Calculated properties

[r2SCAN+U] rhombohedral LiNi3Si2O8 (R-3m): formation energy = -2.1 eV per atom
[PET-MAD corrected by r2SCAN, by classical dynamics at 300 K] Ba2Nb5O9 (P4/mmm), temperature: 1200: linear thermal expansion at 300 K in dynamics under a potential corrected by DFT = 8.9 10⁻⁶/K